Calculated properties

* InMg2SbN4(010) surface (Pmn2_1): r²SCAN E_vac − E_VBM 5.11 eV
* strontium thiogallate(112) surface (Fddd): r²SCAN E_vac − E_VBM 5.64 eV
* Ga2BeTe4(100) surface (I-4): r²SCAN E_vac − E_VBM 5.39 eV
* ZnLa2O4(210) surface (Pnma): r²SCAN E_vac − E_VBM 4.95 eV
* PaTlO3(100) surface (Pm-3m): PBEsol E_vac − E_VBM 5.35 eV
* BaAg2F4 (Pnma), (001) surface: r²SCAN E_vac − E_VBM 5.86 eV
* SnBeAg2S4(110) surface (I-42m): r2SCAN+rVV10 E_vac − E_VBM 5.97 eV
* AlNaTe2(110) surface (I4/mcm): r2SCAN+rVV10 E_vac − E_VBM 4.11 eV
* InCuGeSe4(100) surface (I-4): r²SCAN E_vac − E_VBM 5.65 eV
* PbKPS4(100) surface (Pnma): r2SCAN+rVV10 E_vac − E_VBM 4.52 eV
* In3O4(111) surface (Fd-3m): r²SCAN E_vac − E_VBM 4.86 eV
* Fe2Cu3CaSb2O12(100) surface (Pn-3): r2SCAN+U+rVV10 E_vac − E_VBM 4.97 eV
* Ga4HgAs4S(120) surface (I-4): r2SCAN+rVV10 E_vac − E_VBM 5.24 eV
* silver(I) molybdate(100) surface (Fd-3m): r²SCAN E_vac − E_VBM 6.30 eV
* Y3AlS6 (Cmc21), (110) surface: r2SCAN+rVV10 E_vac − E_VBM 5.97 eV
* zinc blende aluminum nitride(110) surface: r2SCAN+rVV10 E_vac − E_VBM 5.85 eV [experiment: AlN (P63mc): ionisation energy 9.5 eV (air-exposed epitaxial film, unchanged after sputter and anneal, synchrotron ARUPS)]
* chalcopyrite BeSiAs2(110) surface (I-42d): r2SCAN+rVV10 E_vac − E_VBM 5.46 eV
* CsTlMnCl4 (P4/nmm), (001) surface: r2SCAN+U E_vac − E_VBM 5.16 eV
* CdI2-type tin(IV) selenide(0001) surface: r2SCAN+rVV10 E_vac − E_VBM 6.33 eV
* SnCdCu2Te2Se2(100) surface (C2): r2SCAN+rVV10 E_vac − E_VBM 4.93 eV
* Sc2PbS4(100) surface (Pnma): r²SCAN E_vac − E_VBM 5.52 eV
* Sr3Ga2P4 (C2/c), (101) surface: r2SCAN+U E_vac − E_VBM 3.86 eV
* ScAsTe(101) surface (Pnma): r²SCAN E_vac − E_VBM 4.41 eV
* GaSr3Na3P4(10-10) surface (P6_3mc): r2SCAN+rVV10 E_vac − E_VBM 2.49 eV